Simulation summary

| crystal | space group | case | method | remark | result |
|---|---|---|---|---|---|
| amorphous In-Zn oxide (In:Zn = 1:3) | - | In atom (with a share of the trapped electrons; neighbours O at 2.21, 2.24 and 2.31 Å; nearest metal Zn at 2.84 Å; 2.73 Å from the defect) at interstitial H (charge -1; as a hydroxyl; nearest metals Zn at 2.3 Å, Zn at 2.4 Å, Zn at 2.4 Å, In at 2.7 Å and Zn at 2.8 Å) | LAK ΔSCF on r²SCAN geometries | not checked against measurements; a learned potential made the glass; it may ionize in a larger cell; metals trap two of the electrons, and in HSE06 such forms are almost never as stable as charge +1; includes a lasting rearrangement of the glass; without the cell's charged background, about 0.2 eV higher per unit of positive charge | In 3d core-level shift (CLS) from the mean In binding energy in the pristine film -0.59 eV |
| amorphous In-Ga-Zn oxide (In:Ga:Zn = 10:1:1) | - | In atom (with a share of the trapped electrons; neighbours O at 2.05, 2.23, 2.28, 2.41 and 2.53 Å; nearest metal In at 2.75 Å; 2.81 Å from the defect) at an O vacancy holding one H (charge -1; as H on metal; the missing O was bonded to 4 In; nearest metals In at 2.0 Å, In at 2.4 Å, Zn at 2.6 Å, In at 2.8 Å and In at 2.8 Å) | LAK ΔSCF on r²SCAN geometries | not checked against measurements; a learned potential made the glass; it may ionize in a larger cell; metals trap two of the electrons, and in HSE06 such forms are almost never as stable as charge +1; includes a lasting rearrangement of the glass; without the cell's charged background, about 0.2 eV higher per unit of positive charge | In 3d core-level shift (CLS) from the mean In binding energy in the pristine film -0.23 eV |
| amorphous mixed oxide of indium, gallium and zinc in the atomic proportions 2:3:1 | - | In atom (neighbours O at 2.06, 2.07, 2.07, 2.09 and 2.43 Å; nearest metal Ga at 2.94 Å; 2.76 Å from the defect) at interstitial H (charge +1; as a hydroxyl; nearest metals In at 2.5 Å, In at 2.6 Å, In at 2.8 Å, In at 2.9 Å and Ga at 3.1 Å) | HSE06 ΔSCF on r²SCAN geometries | not checked against measurements; a learned potential made the glass; without the cell's charged background, about 0.2 eV higher per unit of positive charge | In 3d core-level shift (CLS) from the mean In binding energy in the pristine film 0.17 eV |
| amorphous Al2O3 on amorphous InGaZnO4 | - | In atom (bonded to 6 O at 2.08 to 2.41 Å; 2.8 Å from the defect's centre; 0.7 Å into the amorphous InGaZnO4 from the interface) at an O vacancy with added N (charge +5; 1.9 Å into the amorphous InGaZnO4 from the interface) in a stack | r²SCAN ΔSCF on HSE06 geometries | atoms' shifts narrowly missed their lab check; one small model of the interface; includes a wider rearrangement of the stack; an unsure alignment; atoms move off their sites; the passivant doesn't stay bonded at the defect | defect-induced shift in the In 3d binding energy of the same atom 1.18 eV |
| amorphous mixed oxide of indium, gallium and zinc in the atomic proportions 4:1:1 | - | In atom (with a share of the trapped electrons; neighbours O at 2.11, 2.12, 2.17 and 2.17 Å; nearest metal In at 2.94 Å; 1.87 Å from the defect) at an O vacancy (charge 0; the missing O was bonded to 2 In and 1 Ga; nearest metals In at 1.3 Å, In at 1.9 Å, Ga at 2.6 Å, Zn at 3.1 Å and In at 3.9 Å) | HSE06 ΔSCF on r²SCAN geometries | not checked against measurements; a learned potential made the glass | In 3d core-level shift (CLS) from the mean In binding energy in the pristine film -0.43 eV |
| In-Ga-O in the amorphous phase (In:Ga at. ratio 3:1) | - | In atom (neighbours O at 2.10, 2.13, 2.14, 2.22 and 2.24 Å; H at 1.97 Å; nearest metal In at 3.15 Å; 1.97 Å from the defect) at an O vacancy holding one H (charge +1; as H on metal; the missing O was bonded to 3 In; nearest metals In at 2.2 Å, In at 2.5 Å, In at 2.6 Å, In at 2.8 Å and Ga at 3.0 Å) | r²SCAN ΔSCF | not checked against measurements; a learned potential made the glass; without the cell's charged background, about 0.2 eV higher per unit of positive charge | In 3d core-level shift (CLS) from the mean In binding energy in the pristine film -0.14 eV |
| amorphous mixed oxide of indium, gallium and zinc in the atomic proportions 1:1:2 | - | In atom (with a share of the trapped electrons; neighbours O at 2.07, 2.20, 2.23, 2.35 and 2.40 Å; nearest metal Zn at 3.02 Å; 1.93 Å from the defect) at an O vacancy (charge 0; the missing O was bonded to 2 In, 1 Ga and 1 Zn; nearest metals Ga at 1.6 Å, In at 1.9 Å, Zn at 2.3 Å, In at 2.7 Å and Ga at 3.0 Å) | HSE06 ΔSCF on r²SCAN geometries | not checked against measurements; a learned potential made the glass; includes a lasting rearrangement of the glass | In 3d core-level shift (CLS) from the mean In binding energy in the pristine film -0.35 eV |
| In-Zn-O in the amorphous phase (In:Zn at. ratio 1:2) | - | In atom (with a share of the trapped electrons; neighbours O at 2.13, 2.18, 2.26 and 2.29 Å; nearest metal In at 3.02 Å; 2.2 Å from the defect) at an O vacancy holding one H (charge -1; as H on metal; the missing O was bonded to 3 In and 1 Zn; nearest metals In at 2.2 Å, In at 2.2 Å, Zn at 2.3 Å, In at 2.3 Å and In at 3.1 Å) | r²SCAN ΔSCF | not checked against measurements; a learned potential made the glass; it may ionize in a larger cell; metals trap two of the electrons, and in HSE06 such forms are almost never as stable as charge +1; without the cell's charged background, about 0.2 eV higher per unit of positive charge | In 3d core-level shift (CLS) from the mean In binding energy in the pristine film -0.69 eV |
| In-Zn-O in the amorphous phase (In:Zn at. ratio 2:1) | - | In atom (with a share of the trapped electrons; neighbours O at 2.10, 2.12, 2.15 and 2.16 Å; nearest metal In at 2.80 Å; 2.28 Å from the defect) at an O vacancy (charge 0; the missing O was bonded to 3 In; nearest metals In at 1.7 Å, In at 2.3 Å, In at 2.5 Å, In at 3.0 Å and In at 3.2 Å) | HSE06 ΔSCF on r²SCAN geometries | not checked against measurements; a learned potential made the glass; the structure isn't a minimum in HSE06 | In 3d core-level shift (CLS) from the mean In binding energy in the pristine film -0.18 eV |
| In-Ga-O in the amorphous phase (In:Ga at. ratio 2:1) | - | In atom (with a share of the trapped electrons; neighbours O at 2.14, 2.24 and 2.30 Å; H at 2.10 Å; nearest metal Ga at 2.62 Å; 1.52 Å from the defect) at an O vacancy holding one H (charge -1; as H on metal; the missing O was bonded to 1 In and 2 Ga; nearest metals In at 1.5 Å, Ga at 2.1 Å, Ga at 2.1 Å, In at 3.2 Å and Ga at 3.4 Å) | r²SCAN ΔSCF | not checked against measurements; a learned potential made the glass; the structure isn't a minimum in HSE06; it may ionize in a larger cell; metals trap two of the electrons, and in HSE06 such forms are almost never as stable as charge +1; without the cell's charged background, about 0.2 eV higher per unit of positive charge | In 3d core-level shift (CLS) from the mean In binding energy in the pristine film -0.27 eV |
| In-Zn-O in the amorphous phase (In:Zn at. ratio 5:1) | - | In atom (neighbours O at 2.02, 2.07, 2.09 and 2.13 Å; nearest metal In at 3.20 Å; 3.0 Å from the defect) at interstitial H (charge +1; as a hydroxyl; nearest metals Zn at 2.4 Å, In at 2.7 Å, In at 2.8 Å, In at 3.0 Å and In at 3.5 Å) | r²SCAN ΔSCF | not checked against measurements; a learned potential made the glass; without the cell's charged background, about 0.2 eV higher per unit of positive charge | In 3d core-level shift (CLS) from the mean In binding energy in the pristine film 0.39 eV |
| amorphous In-Ga-Zn oxide (In:Ga:Zn = 2:1:3) | - | In atom (with a share of the trapped electrons; neighbours O at 2.23, 2.31 and 2.32 Å; nearest metal Zn at 3.07 Å; 4.09 Å from the defect) at interstitial H (charge -1; as a hydroxyl; nearest metals Zn at 2.3 Å, In at 2.5 Å, Zn at 2.6 Å, In at 2.8 Å and In at 2.8 Å) | LAK ΔSCF on r²SCAN geometries | not checked against measurements; a learned potential made the glass; it may ionize in a larger cell; metals trap two of the electrons, and in HSE06 such forms are almost never as stable as charge +1; without the cell's charged background, about 0.2 eV higher per unit of positive charge | In 3d core-level shift (CLS) from the mean In binding energy in the pristine film -0.70 eV |
| amorphous mixed oxide of indium, gallium and zinc in the atomic proportions 3:2:1 | - | In atom (with a share of the trapped electrons; neighbours O at 2.19, 2.25, 2.27 and 2.27 Å; nearest metal In at 2.98 Å; 2.76 Å from the defect) at interstitial H (charge -1; as a hydroxyl; nearest metals Ga at 2.5 Å, Ga at 2.6 Å, Ga at 2.6 Å, In at 2.8 Å and In at 2.8 Å) | HSE06 ΔSCF on r²SCAN geometries | not checked against measurements; a learned potential made the glass; it may ionize in a larger cell; metals trap two of the electrons, and in HSE06 such forms are almost never as stable as charge +1; includes a lasting rearrangement of the glass; without the cell's charged background, about 0.2 eV higher per unit of positive charge | In 3d core-level shift (CLS) from the mean In binding energy in the pristine film -0.32 eV |
| amorphous In-Ga-Zn oxide (In:Ga:Zn = 5:1:3) | - | In atom (with a share of the trapped electrons; neighbours O at 2.08, 2.10, 2.13 and 2.30 Å; nearest metal In at 2.94 Å; 3.59 Å from the defect) at interstitial H (charge -1; as a hydroxyl; nearest metals Zn at 2.3 Å, Zn at 2.4 Å, In at 2.5 Å, Zn at 2.7 Å and Ga at 2.8 Å) | HSE06 ΔSCF on r²SCAN geometries | not checked against measurements; a learned potential made the glass; the structure isn't a minimum in HSE06; it may ionize in a larger cell; metals trap two of the electrons, and in HSE06 such forms are almost never as stable as charge +1; includes a lasting rearrangement of the glass; without the cell's charged background, about 0.2 eV higher per unit of positive charge | In 3d core-level shift (CLS) from the mean In binding energy in the pristine film -0.93 eV |
| cubic indium phosphide | F$\bar{4}$3m | indium-site niobium, charge +2, atom: In with 4 P at 2.54 to 2.66 Å, 4.2 Å from the defect | PBEsol ΔSCF on r²SCAN geometries | such values missed their lab check, which had only other elements; one k-point can split like atoms by about 0.3 eV | In 3d core-level shift (CLS) referenced to the ideal bulk crystal 0.48 eV |
| amorphous mixed oxide of indium, gallium and zinc in the atomic proportions 1:4:1 | - | metal with a share of the trapped electrons at an O vacancy holding one H (charge -1; with two electrons trapped on metals) | LAK ΔSCF on r²SCAN geometries | not checked against measurements; a learned potential made the glass; without the cell's charged background, about 0.2 eV higher per unit of positive charge; some sites may ionize in a larger cell; some sites include a lasting rearrangement of the glass; most sites are probably less stable than at charge +1 | In 3d binding energy minus its mean value in the defect-free film (minimum over 11 In sites) -1.35 eV; maximum ΔE$_{B}$(In 3d) over 11 In-occupied sites, referenced to the mean for In in the defect-free film 0.12 eV; average In 3d binding energy shift of the 5 In atoms coordinated by 4 O, with respect to the In average in the defect-free film -0.33 eV; average In 3d binding energy shift of the 3 In atoms coordinated by 5 O, with respect to the In average in the defect-free film -0.86 eV; Zn 2p binding energy minus its mean value in the defect-free film (averaged over 4 Zn sites) -0.08 eV; Zn 2p binding energy minus its mean value in the defect-free film (minimum over 4 Zn sites) -0.57 eV |
| amorphous mixed oxide of indium, gallium and zinc in the atomic proportions 2:1:1 | - | random atom, non-defective | LAK ΔSCF on r²SCAN geometries | not checked against measurements; a learned potential made the glass | In 3d core-level shift (CLS) averaged over 16 sites and referenced to the mean In binding energy in the defect-free film -0.04 eV; In 3d chemical shift with respect to the average In 3d binding energy in the defect-free film, lowest of 16 sites -0.61 eV; In 3d binding energy minus its mean over In atoms in the defect-free film, highest of 16 sites 0.73 eV; In 3d ΔBE spread (1σ over 16 sites) 0.31 eV; average In 3d binding energy shift of the 7 In atoms coordinated by 5 O, with respect to the In average in the defect-free film 0.07 eV; average In 3d binding energy shift of the 9 In atoms coordinated by 6 O, with respect to the In average in the defect-free film -0.13 eV |
| amorphous mixed oxide of indium, gallium and zinc in the atomic proportions 3:1:1 | - | In atom (with a share of the trapped electrons; neighbours O at 2.12, 2.19, 2.21, 2.27 and 2.34 Å; nearest metal In at 2.93 Å; 2.08 Å from the defect) at an O vacancy (charge 0; the missing O was bonded to 3 In and 1 Zn; nearest metals In at 2.0 Å, In at 2.1 Å, Zn at 2.5 Å, In at 2.7 Å and Zn at 2.9 Å) | r²SCAN ΔSCF | not checked against measurements; a learned potential made the glass; it may ionize in a larger cell | In 3d core-level shift (CLS) from the mean In binding energy in the pristine film -0.46 eV |
| wurtzite GaN | P63mc | In on Ga's site next to Sc on Ga's site, charge 0, atom: In with 4 N at 2.10 to 2.11 Å, part of the defect | PBEsol ΔSCF on r²SCAN geometries | such values missed their lab check, which had only other elements | ΔE$_{B}$(In 3d) relative to In_Ga (q = 0) 0.01 eV |
| amorphous mixed oxide of indium, gallium and zinc in the atomic proportions 1:3:6 | - | In atom (with a share of the trapped electrons; neighbours O at 2.12, 2.42 and 2.55 Å; H at 1.90 Å; nearest metal Ga at 2.74 Å; 1.69 Å from the defect) at an O vacancy with one H 2.4 Å away (charge -1; as H on metal; the missing O was bonded to 2 In, 1 Ga and 1 Zn; the metals nearest to the vacant site are In at 1.7 Å, Ga at 1.9 Å, Zn at 2.3 Å, In at 2.6 Å and Zn at 3.4 Å) | r²SCAN ΔSCF | not checked against measurements; a learned potential made the glass; it may ionize in a larger cell; metals trap two of the electrons, and in HSE06 such forms are almost never as stable as charge +1; without the cell's charged background, about 0.2 eV higher per unit of positive charge | In 3d core-level shift (CLS) from the mean In binding energy in the pristine film -0.40 eV |
| CuAu-I ordered In$_{0.5}$Ga$_{0.5}$As | - | gallium-site osmium, In and Ga in alternate (001) planes (the real alloy is mostly random), charge +1, atom: In with 4 As at 2.62 to 2.68 Å, 4.2 Å from the defect | r²SCAN ΔSCF | such values missed their lab check, which had only other elements; one k-point can split like atoms by about 0.3 eV | In 3d core-level shift (CLS) referenced to the ideal bulk crystal 0.13 eV; initial-state component of the indium 3d XPS chemical shift, referenced to the defect-free host 0.19 eV; final-state term of the In 3d CLS (referenced to the defect-free bulk) -0.06 eV |
| simulation model 2 of a non-crystalline SiO$_{2}$ layer over non-crystalline InGaZnO$_{4}$ | - | In atom (bonded to 5 O at 2.07 to 2.48 Å and 1 N at 2.12 Å; bonded to the added N; 0.3 Å into the amorphous InGaZnO4 from the interface) at an O vacancy with added N (charge +1; 1.6 Å into the amorphous SiO2 from the interface) in a stack | HSE06 ΔSCF | atoms' shifts narrowly missed their lab check; one small model of the interface | In 3d binding energy shift relative to the average inside the defect-free amorphous InGaZnO$_{4}$ 0.47 eV |
| amorphous In-Ga oxide (In:Ga = 1:5) | - | In atom (neighbours O at 2.15, 2.18, 2.18 and 2.25 Å; H at 1.68 Å; nearest metal Ga at 2.84 Å; 1.68 Å from the defect) at an O vacancy holding one H (charge -1; as H on metal; the missing O was bonded to 1 In and 2 Ga; nearest metals Ga at 1.4 Å, Ga at 1.6 Å, In at 2.4 Å, Ga at 2.8 Å and Ga at 3.4 Å) | LAK ΔSCF on r²SCAN geometries | not checked against measurements; a learned potential made the glass; metals trap two of the electrons, and in HSE06 such forms are almost never as stable as charge +1; without the cell's charged background, about 0.2 eV higher per unit of positive charge | In 3d core-level shift (CLS) from the mean In binding energy in the pristine film -0.25 eV |
| In-Ga-O in the amorphous phase (In:Ga at. ratio 1:1) | - | In atom (with a share of the trapped electrons; neighbours O at 2.07, 2.14, 2.15 and 2.61 Å; nearest metal Ga at 2.65 Å; 1.69 Å from the defect) at an O vacancy with one H 3.2 Å away (charge -1; as H on metal; the missing O was bonded to 1 In and 2 Ga; the metals nearest to the vacant site are In at 1.7 Å, Ga at 1.7 Å, Ga at 2.2 Å, Ga at 2.6 Å and Ga at 3.5 Å) | HSE06 ΔSCF on r²SCAN geometries | not checked against measurements; a learned potential made the glass; metals trap two of the electrons, and in HSE06 such forms are almost never as stable as charge +1; includes a lasting rearrangement of the glass; without the cell's charged background, about 0.2 eV higher per unit of positive charge | In 3d core-level shift (CLS) from the mean In binding energy in the pristine film -0.35 eV |
| amorphous mixed oxide of indium, gallium and zinc in the atomic proportions 2:1:2 | - | nearest metal to an H on metal at an O vacancy holding one H (charge -1; with two electrons trapped on metals) | HSE06 ΔSCF on r²SCAN geometries | not checked against measurements; a learned potential made the glass; without the cell's charged background, about 0.2 eV higher per unit of positive charge; most sites may ionize in a larger cell; some sites aren't minima in HSE06; some sites include a lasting rearrangement of the glass; most sites are probably less stable than at charge +1 | In 3d binding energy minus its mean value in the defect-free film (averaged over 10 In sites) -0.13 eV; In 3d binding energy minus its mean value in the defect-free film (minimum over 10 In sites) -0.41 eV; maximum ΔE$_{B}$(In 3d) over 10 In-occupied sites, referenced to the mean for In in the defect-free film 0.20 eV; average In 3d BE shift for the 3 sites with 4 O and 1 H nearest neighbors (vs. the In mean in the defect-free film) -0.16 eV; average In 3d BE shift for the 7 sites with 5 O and 1 H nearest neighbors (vs. the In mean in the defect-free film) -0.12 eV |
| a-HfO$_{2}$/a-In$_{2}$O$_{3}$ stack | - | In atom (bonded to 4 O at 2.06 to 2.17 Å; 2.6 Å from the defect's centre; 3.0 Å into the amorphous In2O3 from the interface) at an O vacancy with 2 N in place of 2 O beside it (charge +2; 0.6 Å into the amorphous In2O3 from the interface) in a stack | PBEsol ΔSCF on HSE06 geometries | atoms' shifts narrowly missed their lab check; one small model of the interface; includes a wider rearrangement of the stack | In 3d binding energy shift relative to the average inside the defect-free amorphous In$_{2}$O$_{3}$ 0.57 eV; initial-state (IS) core-level shift ΔE$_{IS}$ of In 3d, with the mean binding energy inside the defect-free amorphous In$_{2}$O$_{3}$ taken as zero 0.66 eV; core-hole relaxation contribution to the In 3d chemical shift vs. the defect-free a-In$_{2}$O$_{3}$ interior average -0.09 eV |
| In-Ga-O in the amorphous phase (In:Ga at. ratio 1:2) | - | In atom (with a share of the trapped electrons; neighbours O at 2.10, 2.10 and 2.14 Å; nearest metal Ga at 2.54 Å; 4.96 Å from the defect) at interstitial H (charge -1; as a hydroxyl; nearest metals Ga at 2.4 Å, Ga at 2.4 Å, Ga at 2.5 Å, In at 2.6 Å and Ga at 3.1 Å) | r²SCAN ΔSCF | not checked against measurements; a learned potential made the glass; metals trap two of the electrons, and in HSE06 such forms are almost never as stable as charge +1; includes a lasting rearrangement of the glass; without the cell's charged background, about 0.2 eV higher per unit of positive charge | In 3d core-level shift (CLS) from the mean In binding energy in the pristine film -0.36 eV |
| a-HfO$_{2}$/a-InGa$_{3}$Zn$_{2}$O$_{8}$ stack | - | In atom (bonded to 3 O at 2.08 to 2.16 Å and 1 N at 2.16 Å; bonded to the added N; 6.0 Å into the amorphous InGa3Zn2O8 from the other interface) at an O vacancy with added N (charge -1; 6.2 Å into the amorphous InGa3Zn2O8 from the interface) in a stack | PBEsol ΔSCF on HSE06 geometries | atoms' shifts narrowly missed their lab check; one small model of the interface; includes a wider rearrangement of the stack | defect-induced shift in the In 3d binding energy of the same atom -0.25 eV; In 3d chemical shift due to initial-state effects, relative to the same atom in the defect-free system -0.14 eV; In 3d chemical shift due to final-state effects, relative to the same atom in the defect-free system -0.11 eV |
| amorphous HfO2 on amorphous In3GaZn2O8 | - | In atom (bonded to 5 O at 2.02 to 2.20 Å; 2.9 Å from the defect's centre; 1.1 Å into the amorphous In3GaZn2O8 from the interface) at interstitial O (charge 0; 1.0 Å into the amorphous HfO2 from the interface) in a stack | PBEsol ΔSCF on HSE06 geometries | atoms' shifts narrowly missed their lab check; one small model of the interface | defect-induced shift in the In 3d binding energy of the same atom -0.06 eV; In 3d chemical shift due to initial-state effects, relative to the same atom in the defect-free system -0.03 eV; In 3d chemical shift due to final-state effects, relative to the same atom in the defect-free system -0.03 eV |
| amorphous InGaZnO4 (cooled at 270 K/ps) | - | In atom (with a share of the trapped electrons; neighbours O at 2.08, 2.10 and 2.23 Å; nearest metal Zn at 2.66 Å; 1.57 Å from the defect) at an O vacancy with one H 3.5 Å away (charge -1; as H on metal; the missing O was bonded to 1 In and 3 Zn; the metals nearest to the vacant site are In at 1.6 Å, In at 1.8 Å, Zn at 2.0 Å, Zn at 3.6 Å and In at 3.9 Å) | r²SCAN ΔSCF | not checked against measurements; a learned potential made the glass; metals trap two of the electrons, and in HSE06 such forms are almost never as stable as charge +1; includes a lasting rearrangement of the glass; without the cell's charged background, about 0.2 eV higher per unit of positive charge | In 3d core-level shift (CLS) from the mean In binding energy in the pristine film 0.43 eV |